DFT results

We ran ωB97M-V//r2SCAN+rVV10 on AlMe2Cl adsorbed on chlorinated monoclinic HfO2(-111), with 2.3 terminal Cl and 6.9 bridging Cl per nm² (molecularly adsorbed at 0.76 per nm²) (remark: not checked against measurements) and found that its binding energy relative to ½ (Me2AlCl)2 in the gas phase (negative = more stable than the free molecule) is -0.15 eV. When AlMe3 adsorbed on bare amorphous Al2O3 (coverage 0.90 per nm², intact) is calculated with r2SCAN+rVV10 (remark: not checked against measurements; one small patch, and a learned potential made the glass; at best metastable, as a reacted form is lower in r2SCAN+rVV10), the adsorption energy relative to ½ Al2Me6 is -2.05 eV. When AlMe3 adsorbed on Pt(111), with a quarter layer of O in fcc hollows (2×2) (molecularly adsorbed at 0.94 per nm²) is calculated with vdW-DF2 (remark: not checked against measurements; at best metastable, as a reacted form is lower in r2SCAN+rVV10), the adsorption energy relative to ½ Al2Me6 is -0.36 eV. We ran rev-vdW-DF2//r2SCAN+rVV10 on AlMe2Cl adsorbed on AlN(0001), with three F for every four top Al atoms (molecularly adsorbed at 1.00 per nm²) (remark: not checked against measurements; the slab has an unscreened polarization field; at best metastable, as a reacted form is lower in r2SCAN+rVV10; a bond of the surface opens) and found that its binding energy relative to ½ (Me2AlCl)2 in the gas phase (negative = more stable than the free molecule) is -2.17 eV. When AlCl3 adsorbed on α-cristobalite SiO2(101) with 2.4 OSiMe3 and 2.4 OH per nm² (coverage 0.61 per nm², intact) is calculated with HSE06-D3//r2SCAN+rVV10 (remark: not checked against measurements; distant slab atoms move, so it may depend on the cell's size; one of several forms of this termination), the adsorption energy with respect to 1/2 Al2Cl6(g) is -0.94 eV. When AlMe2Cl adsorbed on hydroxylated β-Ga2O3(010), with 5.8 terminal OH and 5.8 bridging OH per nm² (molecularly adsorbed at 0.73 per nm²) is calculated with ωB97M-V//r2SCAN+rVV10 (remark: not checked against measurements), the binding energy relative to ½ (Me2AlCl)2 in the gas phase (negative = more stable than the free molecule) is -1.33 eV. When AlCl3 on 1 ML Cl-capped Ge(111) (one Cl atop each top Ge) (molecularly adsorbed at 0.80 per nm²) is calculated with RPBE-D3//r2SCAN+rVV10 (remark: not checked against measurements), the adsorption energy with respect to 1/2 Al2Cl6(g) is 0.31 eV. When AlMe3 adsorbate on Si(100)-(2×1) with every dimer atom carrying one Br (molecularly adsorbed at 0.85 per nm²) is calculated with ωB97M-V//r2SCAN+rVV10 (remark: not checked against measurements; at best metastable, as a reacted form is lower in r2SCAN+rVV10), the adsorption energy relative to ½ Al2Me6 is 0.01 eV. When C_ad on the (100) face of Rh (carbon in the energetically favored site, area density 1.7 nm⁻²) is calculated with rev-vdW-DF2 (remark: this method missed its lab check on pure metals), the chemisorption energy of C for μ_C = E(CH4) − 2 E(H2) (gas-phase references, negative if exothermic) is 0.59 eV. We ran HSE06-D3//r2SCAN+rVV10 on AlMe2Cl adsorbed on diamond(100)-(2×1), with one H on each dimer atom (molecularly adsorbed at 0.99 per nm²) (remark: not checked against measurements) and found that its binding energy relative to ½ (Me2AlCl)2 in the gas phase (negative = more stable than the free molecule) is 0.20 eV. We ran rev-vdW-DF2//r2SCAN+rVV10 on the reaction AlCH3(g) → AlCH3* (adsorption of a growth species) on H-terminated GaN(0001)-(2×2) with N adatoms (lateral cell area of 1.05 nm²) (remark: not checked against measurements; a bond of the slab itself opens; includes a rearrangement of the surface) and found that its reaction energy for adsorption (negative if exothermic) is -2.91 eV. When one He atom on free-standing pristine monolayer InSe is calculated with RPBE-D3(0) on r2SCAN+rVV10 geometries (remark: r2SCAN+rVV10 missed its lab check on the few such cases measured), the E_ad at the equilibrium physisorption distance (negative means bound) is -0.013 eV and the energy of the local minimum inside the opening referenced to the gas-phase species is 0.60 eV. When AlCl3 adsorbed on fluorinated anatase TiO2(001), with 4.7 terminal F per nm² (coverage 0.78 per nm², intact) is calculated with ωB97M-V//r2SCAN+rVV10 (remark: not checked against measurements; the real surface's reconstruction is left out), the adsorption energy with respect to 1/2 Al2Cl6(g) is -1.13 eV. We ran RPBE on rescaled rev-vdW-DF2 geometries on atomic chlorine adsorbed on the silicon-terminated (111) surface of CoSi2 (chlorine in the energetically favored site, area density 2.0 nm⁻²) (remark: the same calculation in rev-vdW-DF2 missed its lab check on pure metals; the thin clean slab is slightly more stable with its upper planes slid) and found that its adsorption energy (Cl taken from gaseous HCl minus ½ H2, negative if exothermic) is -0.68 eV. We ran RPBE-D3(0) on r2SCAN+rVV10 geometries on the CO + holey h-BN system (one molecule on a free-standing single layer, six atoms of one ring removed, 6 rim atoms bearing one H apiece) (remark: r2SCAN+rVV10 missed its lab check on the few such cases measured) and found that its adsorption energy (in its physisorption well on the way out, negative if bound) is -0.134 eV and its adsorption energy (in its physisorption well on the way in, negative if bound) is -0.121 eV. We ran r2SCAN+rVV10 on clean RuAl(110) with adsorbed AlCl3 (molecularly adsorbed at 1.00 per nm²) (remark: this method missed its lab check; at best metastable, as a reacted form is lower in r2SCAN+rVV10) and found that its adsorption energy with respect to 1/2 Al2Cl6(g) is -1.86 eV.